Formula, Symmetry, Method, me* [m_0]
AuAlS2, I-42d, TASK, 0.25
Ga4Se5S, Cm, r2SCAN, 0.27